Cd$_{2}$HgZnTe$_{2}$SeS (Pmm2, orthorhombic)
functional: LDA
calculated VBM–CBM gap: 0.00 eV